{"formula": "amorphous Si3N4 surface with 4.3 NH2 nm⁻² and 4.3 NH nm⁻²", "case": "reaction CCTBA → Co2(CO)5(C6H10)* + CO (CCTBA = dicobalt hexacarbonyl tert-butylacetylene), 1.16 nm² cell", "xc": "HSE06-D3(BJ)//r2SCAN+rVV10", "remark": "not checked against measurements; its edge-sharing tetrahedra may be unusually reactive; one patch of a glass that a learned potential made; the reference surface relaxed to a lower form; the slab has a lower form", "reaction energy to the adsorbed products, relative to the separated reactants [eV]": -0.33, "reaction energy between isolated reactants and isolated products [eV]": -0.06, "energy cost of desorbing the volatile by-product [eV]": 0.27}
{"formula": "a-SiO2 (4.1 OH/nm²)", "case": "reaction [C4H12NSi]* + RuCpEt(CO)2 → [C4H12NSi]Ru(C5H5)Et(CO)* + CO (RuCpEt(CO)2 = dicarbonyl(cyclopentadienyl)(ethyl)ruthenium) at a full inhibitor layer of bis(dimethylamino)dimethylsilane (bound by SiMe2(NMe2)2 + H* → SiC4H12N* + C2H7N; 2.1 per nm²), less one molecule per cell,, 1.45 nm² cell", "xc": "r2SCAN+rVV10", "remark": "an unconfirmed saddle; one patch of a glass that a learned potential made; the reference layer relaxed to a lower form; the slab has a lower form", "r‡(Ru–N) for the reacting atoms [Å]": 3.03, "r‡(Ru–C) for the reacting atoms [Å]": 2.75}
{"formula": "TiN(100) (clean surface)", "case": "reaction RuCpEt(CO)2 → Ru(C5H5)Et(CO)* + CO* (RuCpEt(CO)2 = dicarbonyl(cyclopentadienyl)(ethyl)ruthenium) at a full inhibitor layer of bis(dimethylamino)dimethylsilane (bound by SiMe2(NMe2)2 → SiC4H12N* + C2H6N*; 1.1 per nm²), 1.78 nm² cell, gas at 10 Pa", "xc": "transition-state theory on r2SCAN+rVV10", "remark": "not checked against measurements; from a constrained structure, not a true saddle; its electronic state is in doubt; with estimated vibrations", "log10 of the prefactor of the reaction from the adsorbed state in s⁻¹ at 250 °C": 13.1, "log k (base 10, k in s⁻¹) for the surface reaction from the adsorbed state at 250 °C": 0.9}
{"formula": "amorphous WO3 surface bearing 4.1 OH groups per square nanometer, a model of the native oxide on W metal", "case": "reaction O-H* + Hf(NMe2)4 → O-Hf(NMe2)3* + HNMe2 (Hf(NMe2)4 = tetrakis(dimethylamido)hafnium) at a full inhibitor layer of 3-hexyne (bound by hexyne + H* → C6H11*; 2.7 per nm²), less one molecule per cell,, 1.46 nm² cell, gas at 10 Pa", "xc": "transition-state theory on optB88-vdW//r2SCAN+rVV10", "remark": "not checked against measurements; one patch of a glass that a learned potential made; other bonds change too; with estimated vibrations", "k_B T² d ln k_des/dT for the gaseous product at 250 °C [eV]": 0.58, "log10 of the desorption rate constant of the gaseous product in s⁻¹ at 250 °C": 11.5}
{"formula": "aminated m-HfO2(001) slab carrying bridge-bonded NH2 (3.8 nm⁻²) and bridge-bonded OH (3.8 nm⁻²)", "case": "reaction O-H* + MoCl5 → O-MoCl4* + HCl, 1.06 nm² cell", "xc": "HSE06-D3(BJ)//r2SCAN+rVV10", "remark": "r2SCAN+rVV10 missed its lab check on barriers; the adsorbed molecule has a nearly broken bond; the slab has a lower form", "barrier height measured from the adsorbed state [eV]": 0.65}
{"formula": "Cl(0.5 ML, fourfold hollow)/Cu(100) in a c(2×2) structure", "case": "reaction HfCl4 → HfCl4 (which only trades Cl with the surface, and is left with no bond to it), 1.01 nm² cell, gas at 10 Pa", "xc": "transition-state theory on optB88-vdW//r2SCAN+rVV10", "remark": "r2SCAN+rVV10 missed its lab check on sticking probabilities", "Arrhenius activation energy of the reaction from the adsorbed state at 250 °C [eV]": 1.12, "log k (base 10, k in s⁻¹) for the surface reaction from the adsorbed state at 250 °C": 0.6, "log10 of the site-normalised forward rate (s⁻¹) at 250 °C, reverse step neglected": -7.3}
{"formula": "bare ruthenium(10-10)", "case": "reaction Ru(EtCp)2 → C14H17Ru* + H* (by C-H scission; Ru(EtCp)2 = bis(ethylcyclopentadienyl)ruthenium) at a full inhibitor layer of aniline (bound by aniline → C6H6N* + ½ H2; 3.3 per nm²), less one molecule per cell,, 0.92 nm² cell", "xc": "optB88-vdW//r2SCAN+rVV10", "remark": "not checked against measurements; its electronic state is in doubt; r2SCAN+rVV10's magnetism here may be an artefact", "saddle-point energy relative to the isolated reactants [eV]": -0.76, "ΔE_TS = E_TS(with inhibitor) − E_TS(without inhibitor), best site on each surface [eV]": 2.39, "reaction energy to the adsorbed products, relative to the separated reactants [eV]": -1.32}
{"formula": "a-Al2O3 (7.2 OH/nm²)", "case": "MoOF4 adsorbed on a full inhibitor layer of acetylacetone (enol) (bound by Hacac + OH* → C5H7O2* + H2O; 3.6 per nm²), 1.11 nm² cell", "xc": "optB88-vdW//r2SCAN+rVV10", "remark": "not checked against measurements; one patch of a glass that a learned potential made; the slab has a lower form", "molecular ΔE_ads (negative for binding) [eV]": -0.74}